With r2SCAN+rVV10, we obtain for Na$_2$AlRhO$_4$ (space group C2/m) an energy of formation of -2.11 eV/atom.

Calculations on rubidium hydroselenide (RbHSe) (space group Pmc2$_1$) with a fit to the RPA's screening (on r2SCAN's bands) yield an inverse range of the screening of 1.18 Å⁻¹.

With r²SCAN, we obtain for Au4Cd (space group I4/m) a width of the hyperbolic range of photon energy of 0.00 eV, a chroma C* of 25, a lightness L* of 89, a redness a* of 8, a yellowness b* of 24 and a least plasma energy over polarisations of 8.57 eV.

With r²SCAN, we obtain for RbBa$_2$LuSi$_2$O$_8$ (space group C2/c) a mean linear thermal expansion at 300 K in the full quasi-harmonic approximation by r2SCAN of 12.2 10⁻⁶/K, a share of the positive part of the expansion at 300 K that modes with a negative Grüneisen parameter cancel, by r2SCAN of 0.0 % and a mismatch between 17 × 10⁻⁶/K and the mean linear thermal expansion at 300 K by r2SCAN of 5.5 10⁻⁶/K.

Calculations on BaAg$_2$GeSe$_4$ (space group I222) with r2SCAN+rVV10 yield a computed Kane energy of the transition across the least direct gap of 0.04 eV.

With r²SCAN, we obtain for Li2Pt3B (space group P4332) a width of the hyperbolic range of photon energy of 0.00 eV, a chroma C* of 4, a lightness L* of 81, a redness a* of -2, a yellowness b* of 3 and a least plasma energy over polarisations of 3.10 eV.

Calculations on Au$_2$TlBi (space group P-6m2) with GGA-PBE yield a net moment of 0.00 μB/atom.

When TiSe2 (hexagonal, P-3m1) is measured, the density is 5.26 g/cm³. Calculations on titanium(IV) selenide (TiSe$_2$) (space group R-3m) with r2SCAN+D4 yield a density of 4.95 g/cm³ and a states at Fermi level of 0.176 per eV per atom.

Calculations on Sc3ZnO (space group Pm-3m) with r²SCAN yield a resistivity at 300 K of a square wire 8 nm wide in r2SCAN of 38.9 μΩ cm.

Calculations on Lu$_2$CuSi$_3$ (space group Imm2) with r²SCAN yield a density of 7.84 g/cm³, an energy above competing phases of 25 meV/atom, a cohesive energy of 5.10 eV/atom and a states at Fermi level of 0.26 per eV per atom.

With PBEsol, harmonic, we obtain for Li$_5$NiCuSi$_2$ (space group P3m1) a lowest optical phonon at Γ (negative if imaginary) by PBEsol of 92 cm⁻¹, a highest phonon at Γ without the LO shift by PBEsol of 482 cm⁻¹, a lowest phonon among the waves that double the cell (negative if imaginary) by PBEsol of 55 cm⁻¹, a most imaginary phonon (negative, or 0 if there is none) by PBEsol of 0 cm⁻¹, a top of the phonon spectrum by PBEsol of 496 cm⁻¹ and a mean phonon frequency by PBEsol of 288 cm⁻¹.

With DD-r2SCANH with spin-orbit coupling, we obtain for Li4UO5 (space group I4/m) an excess of the least direct gap over the band gap by DD-r2SCANH of 0.11 eV.

With r²SCAN, we obtain for TlCuZrS3 (space group Cmcm) a density-of-states mass of the electrons of 1.39 mₑ, an electron mass in the lightest direction of 0.33 mₑ, an electron mass in the heaviest direction of 5.03 mₑ, an electrons' distance to the next band at their edge of 0.21 eV, a density-of-states mass of the holes of 1.78 mₑ and a hole mass in the lightest direction of 0.34 mₑ.

Calculations on K$_2$TeSe$_2$ (space group Immm) with r2SCAN+rVV10 yield a net moment of 0.00 μB/atom.

With r2SCAN+rVV10, we obtain for CrOBr$_2$ (space group C2/m) a density of 4.69 g/cm³, an energy above competing phases of 150 meV/atom and a cohesive energy of 3.64 eV/atom.

With r2SCAN+rVV10, we obtain for Cs$_3$PdClF$_4$ (space group P2/m) a net moment of 0.00 μB/atom.

Calculations on SrCaPb (space group Pnma) with r²SCAN yield a hole mass in the heaviest direction of 2.05 mₑ, a density-of-states mass of the holes of 0.95 mₑ, a holes' distance to the next band at their edge of 0.39 eV, a holes' least distance to the next band, among the states near their edge of 0.17 eV, a contrast between the electrons' and the holes' directions of 69.7 and a mean mass of the heavier carrier of 0.43 mₑ.

With phonons alone in PBEsol, at 300 K, we obtain for RhZn$_2$ (space group Cmcm) a mean free path of electrons at 300 K of 22.0 nm.

With r²SCAN, we obtain for Li$_2$MnP$_2$ (space group I-42d) a volume of 18.4 Å³/atom.

Calculations on Ge$_2$As$_2$Te$_5$ (space group P-3m1) with r2SCAN with independent particles and optB86b-vdW's gap, where absorption reaches 1 per μm (remark: by direct transitions alone, 0.19 eV above the indirect gap) yield a photon energy at which absorption reaches 1 per μm of 0.44 eV.

Calculations on RhCu$_7$Be$_8$ (space group Pm-3m) with r²SCAN yield a resistivity at 300 K of a square wire 8 nm wide in r2SCAN of 19.5 μΩ cm.

With r2SCAN, for the best-conducting or the mean polarisation, we obtain for BaBi$_2$ (space group Fd-3m) an energy of the lowest plasmon for the best-conducting or the mean polarisation of 10.25 eV.

With r2SCAN+rVV10, we obtain for Ba$_2$PdTiO$_6$ (space group Fm-3m) a net moment of 0.00 μB/atom.

With r²SCAN, we obtain for brannerite-type ZnV2O6 (space group C2/m) an electronic permittivity of 5.63.

Calculations on Tm$_2$Cd$_4$Zn$_3$ (space group C2/m) with r²SCAN yield an energy above competing phases of 4 meV/atom.

Calculations on Pb2GeCl6 (space group P212121) with r2SCAN+rVV10 yield a density of 5.03 g/cm³ and a cohesive energy of 3.28 eV/atom.

With phonons alone in r2SCAN, at 300 K, we obtain for Li$_2$LaIn (space group Fm-3m) a mean free path of electrons at 300 K in r2SCAN of 7.4 nm.

With HSE, we obtain for β-lutetium orthoborate a static permittivity of 11.1.

With r2SCAN+rVV10, we obtain for Rb2TiOCl4 (space group P4mm) a lowest optical vibration at Γ of 70 cm⁻¹, a highest vibration at Γ, with the longitudinal shift of 855 cm⁻¹ and a mean frequency of the polar vibrations of 118 cm⁻¹.

Calculations on the LiMgAlH$_6$(11-21) surface (space group P321) with r²SCAN (remark: may be polar) yield a surface energy of 0.73 J/m2.

With r²SCAN, we obtain for LaPtPb (space group P-62m) an energy of formation of -1.01 eV/atom.

With HSE, we obtain for silver plumbite (Ag$_2$PbO$_2$) (space group C2/c) a computed least direct gap of 2.65 eV.